Computed values

Q: What does r2SCAN+rVV10 give for tin-119 Mössbauer spectra of Cs2SrSnBr6 (No. 123)?
A: The δIS (Sn, rel. to CaSnO3 or SnO2) is 4.11 mm/s, the quadrupole splitting (QS) at the Sn site is -0.14 mm/s, the Vzz at the Sn nucleus is 1.68 ×10²¹ V/m² and the EFG asymmetry (Sn) is 0.00.

Task: estimate the DFT-r2SCAN result for tin-119 Mössbauer spectra of Ga5Sn4 (No. 139).
Answer: δIS (Sn, rel. to CaSnO3 or SnO2) 2.79 mm/s, quadrupole splitting (QS) at the Sn site 0.25 mm/s, Vzz at the Sn nucleus -2.88 ×10²¹ V/m² and EFG asymmetry (Sn) 0.47

Task: estimate the DFT-r2SCAN result for the 119Sn Mössbauer spectrum of CaMg2Pd4Sn (R-3m).
Answer: δIS (Sn, rel. to CaSnO3 or SnO2) 1.38 mm/s, quadrupole splitting (QS) at the Sn site 0.40 mm/s, Vzz at the Sn nucleus -4.88 ×10²¹ V/m² and EFG asymmetry (Sn) 0.00

Q: What does DFT-r2SCAN give for tin-119 Mössbauer spectra of La7Ru2Sn2 (No. 44)?
A: The δIS (Sn, rel. to CaSnO3 or SnO2) is 1.91 mm/s, the quadrupole splitting (QS) at the Sn site is 0.63 mm/s, the Vzz at the Sn nucleus is -6.91 ×10²¹ V/m² and the EFG asymmetry (Sn) is 0.80.

Q: What does r2SCAN+rVV10 give for tin-119 Mössbauer spectra of LaSn2Sb (No. 123)?
A: The δIS (Sn, rel. to CaSnO3 or SnO2) is 2.56 mm/s, the quadrupole splitting (QS) at the Sn site is -1.33 mm/s, the Vzz at the Sn nucleus is 15.8 ×10²¹ V/m² and the EFG asymmetry (Sn) is 0.30.

Task: estimate the DFT-r2SCAN result for the 119Sn Mössbauer spectrum of Mg9GaSn2 (P4/mmm).
Answer: δIS (Sn, rel. to CaSnO3 or SnO2) 2.03 mm/s

Task: estimate the r2SCAN+rVV10 result for tin-119 Mössbauer spectra of RbScSnBr6 (No. 149).
Answer: δIS (Sn, rel. to CaSnO3 or SnO2) 4.20 mm/s, quadrupole splitting (QS) at the Sn site -0.10 mm/s, Vzz at the Sn nucleus 1.16 ×10²¹ V/m² and EFG asymmetry (Sn) 0.00

Task: estimate the DFT-r2SCAN result for tin-119 Mössbauer spectra of NaSn2(AsO4)3 (No. 167).
Answer: δIS (Sn, rel. to CaSnO3 or SnO2) -0.23 mm/s, quadrupole splitting (QS) at the Sn site -0.01 mm/s, Vzz at the Sn nucleus 0.076 ×10²¹ V/m² and EFG asymmetry (Sn) 0.00

Q: What does r2SCAN+rVV10 give for tin-119 Mössbauer spectra of NaSn(C2O4)F·H2O (No. 2)?
A: The δIS (Sn, rel. to CaSnO3 or SnO2) is 3.22 mm/s, the quadrupole splitting (QS) at the Sn site is 2.15 mm/s, the Vzz at the Sn nucleus is -25.8 ×10²¹ V/m² and the EFG asymmetry (Sn) is 0.18.

Q: What does DFT-r2SCAN give for the 119Sn Mössbauer spectrum of Mg4Rh2SnSi (P-6m2)?
A: The δIS (Sn, rel. to CaSnO3 or SnO2) is 1.71 mm/s, the quadrupole splitting (QS) at the Sn site is -2.39 mm/s, the Vzz at the Sn nucleus is 28.8 ×10²¹ V/m² and the EFG asymmetry (Sn) is 0.00.

Task: estimate the DFT-r2SCAN result for tin-119 Mössbauer spectra of SnGeMoO6 (No. 102).
Answer: δIS (Sn, rel. to CaSnO3 or SnO2) 0.17 mm/s, quadrupole splitting (QS) at the Sn site -0.48 mm/s, Vzz at the Sn nucleus 5.78 ×10²¹ V/m² and EFG asymmetry (Sn) 0.18

Q: What does DFT-r2SCAN give for the 119Sn Mössbauer spectrum of BaPt2GaSn (P4/nmm)?
A: The δIS (Sn, rel. to CaSnO3 or SnO2) is 1.80 mm/s, the quadrupole splitting (QS) at the Sn site is -0.01 mm/s, the Vzz at the Sn nucleus is 0.168 ×10²¹ V/m² and the EFG asymmetry (Sn) is 0.00.

Q: What does DFT-r2SCAN give for tin-119 Mössbauer spectra of LaScCu2Sn2 (No. 164)?
A: The δIS (Sn, rel. to CaSnO3 or SnO2) is 1.69 mm/s, the quadrupole splitting (QS) at the Sn site is -0.23 mm/s, the Vzz at the Sn nucleus is 2.77 ×10²¹ V/m² and the EFG asymmetry (Sn) is 0.00.

Task: estimate the DFT-r2SCAN result for the 119Sn Mössbauer spectrum of Cu3SnS4 (P-43m).
Answer: δIS (Sn, rel. to CaSnO3 or SnO2) 1.64 mm/s and quadrupole splitting (QS) at the Sn site 0.00 mm/s

Task: estimate the DFT-r2SCAN result for the 119Sn Mössbauer spectrum of BaRhInSn (R3m).
Answer: δIS (Sn, rel. to CaSnO3 or SnO2) 1.89 mm/s, quadrupole splitting (QS) at the Sn site -1.18 mm/s, Vzz at the Sn nucleus 14.2 ×10²¹ V/m² and EFG asymmetry (Sn) 0.00

Task: estimate the r2SCAN+rVV10 result for tin-119 Mössbauer spectra of BaCuSnP (No. 129).
Answer: δIS (Sn, rel. to CaSnO3 or SnO2) 2.27 mm/s, quadrupole splitting (QS) at the Sn site 0.77 mm/s, Vzz at the Sn nucleus -9.33 ×10²¹ V/m² and EFG asymmetry (Sn) 0.00

Task: estimate the DFT-r2SCAN result for the 119Sn Mössbauer spectrum of Y2Rh5SnSi2 (P4/mbm).
Answer: δIS (Sn, rel. to CaSnO3 or SnO2) 1.51 mm/s, quadrupole splitting (QS) at the Sn site -0.46 mm/s, Vzz at the Sn nucleus 5.59 ×10²¹ V/m² and EFG asymmetry (Sn) 0.00

Task: estimate the DFT-r2SCAN result for the 119Sn Mössbauer spectrum of BaSrIn2Sn2 (P63/mmc).
Answer: δIS (Sn, rel. to CaSnO3 or SnO2) 2.04 mm/s, quadrupole splitting (QS) at the Sn site 0.83 mm/s, Vzz at the Sn nucleus -10.0 ×10²¹ V/m² and EFG asymmetry (Sn) 0.00

Q: What does DFT-r2SCAN give for tin-119 Mössbauer spectra of YPd14Sn (No. 123)?
A: The δIS (Sn, rel. to CaSnO3 or SnO2) is 1.41 mm/s, the quadrupole splitting (QS) at the Sn site is 0.13 mm/s, the Vzz at the Sn nucleus is -1.58 ×10²¹ V/m² and the EFG asymmetry (Sn) is 0.00.

Q: What does r2SCAN+rVV10 give for the 119Sn Mössbauer spectrum of Ca6Sn2NSe (Fm-3m)?
A: The δIS (Sn, rel. to CaSnO3 or SnO2) is 1.88 mm/s and the quadrupole splitting (QS) at the Sn site is 0.00 mm/s.

Task: estimate the DFT-r2SCAN result for tin-119 Mössbauer spectra of Ba2In3Sn (No. 8).
Answer: δIS (Sn, rel. to CaSnO3 or SnO2) 2.16 mm/s, quadrupole splitting (QS) at the Sn site 0.48 mm/s, Vzz at the Sn nucleus -5.36 ×10²¹ V/m² and EFG asymmetry (Sn) 0.70

Task: estimate the DFT-r2SCAN result for tin-119 Mössbauer spectra of SnTa(PO4)3 (No. 161).
Answer: δIS (Sn, rel. to CaSnO3 or SnO2) -0.46 mm/s, quadrupole splitting (QS) at the Sn site -0.09 mm/s, Vzz at the Sn nucleus 1.03 ×10²¹ V/m² and EFG asymmetry (Sn) 0.00

Task: estimate the r2SCAN+rVV10 result for tin-119 Mössbauer spectra of CsLaSnSe3 (No. 11).
Answer: δIS (Sn, rel. to CaSnO3 or SnO2) 2.87 mm/s, quadrupole splitting (QS) at the Sn site 0.98 mm/s, Vzz at the Sn nucleus -11.8 ×10²¹ V/m² and EFG asymmetry (Sn) 0.12

Q: What does r2SCAN+rVV10 give for tin-119 Mössbauer spectra of Rb2SnBi (No. 57)?
A: The δIS (Sn, rel. to CaSnO3 or SnO2) is 2.53 mm/s, the quadrupole splitting (QS) at the Sn site is -1.00 mm/s, the Vzz at the Sn nucleus is 11.2 ×10²¹ V/m² and the EFG asymmetry (Sn) is 0.72.

Q: What does r2SCAN+rVV10 give for tin-119 Mössbauer spectra of Sr2SnBiN (No. 123)?
A: The δIS (Sn, rel. to CaSnO3 or SnO2) is 2.53 mm/s, the quadrupole splitting (QS) at the Sn site is 0.39 mm/s, the Vzz at the Sn nucleus is -4.68 ×10²¹ V/m² and the EFG asymmetry (Sn) is 0.00.

Task: estimate the DFT-r2SCAN result for tin-119 Mössbauer spectra of Sr2FeSnO6 (No. 123).
Answer: δIS (Sn, rel. to CaSnO3 or SnO2) 0.05 mm/s, quadrupole splitting (QS) at the Sn site 0.25 mm/s, Vzz at the Sn nucleus -3.00 ×10²¹ V/m² and EFG asymmetry (Sn) 0.00

Q: What does DFT-r2SCAN give for tin-119 Mössbauer spectra of CoInSn (No. 70)?
A: The δIS (Sn, rel. to CaSnO3 or SnO2) is 2.05 mm/s, the quadrupole splitting (QS) at the Sn site is 1.08 mm/s, the Vzz at the Sn nucleus is -13.0 ×10²¹ V/m² and the EFG asymmetry (Sn) is 0.03.

Task: estimate the r2SCAN+rVV10 result for tin-119 Mössbauer spectra of NaScSn2F8 (No. 2).
Answer: δIS (Sn, rel. to CaSnO3 or SnO2) 3.39 mm/s, quadrupole splitting (QS) at the Sn site 1.83 mm/s, Vzz at the Sn nucleus -22.1 ×10²¹ V/m² and EFG asymmetry (Sn) 0.02

Q: What does DFT-r2SCAN give for tin-119 Mössbauer spectra of CaSn(SO4)3 (No. 161)?
A: The δIS (Sn, rel. to CaSnO3 or SnO2) is -0.24 mm/s, the quadrupole splitting (QS) at the Sn site is 0.13 mm/s, the Vzz at the Sn nucleus is -1.58 ×10²¹ V/m² and the EFG asymmetry (Sn) is 0.00.

Q: What does DFT-r2SCAN give for the 119Sn Mössbauer spectrum of ZrCuZnSn (Pmmm)?
A: The δIS (Sn, rel. to CaSnO3 or SnO2) is 1.77 mm/s, the quadrupole splitting (QS) at the Sn site is -1.69 mm/s, the Vzz at the Sn nucleus is 20.3 ×10²¹ V/m² and the EFG asymmetry (Sn) is 0.18.

Task: estimate the DFT-r2SCAN result for the 119Sn Mössbauer spectrum of Pt3Sn2Bi (Cmcm).
Answer: δIS (Sn, rel. to CaSnO3 or SnO2) 1.76 mm/s, quadrupole splitting (QS) at the Sn site -0.43 mm/s, Vzz at the Sn nucleus 5.11 ×10²¹ V/m² and EFG asymmetry (Sn) 0.21

Q: What does DFT-r2SCAN give for the 119Sn Mössbauer spectrum of La8Zn2Sn (C2/m)?
A: The δIS (Sn, rel. to CaSnO3 or SnO2) is 1.86 mm/s, the quadrupole splitting (QS) at the Sn site is 0.58 mm/s, the Vzz at the Sn nucleus is -6.84 ×10²¹ V/m² and the EFG asymmetry (Sn) is 0.31.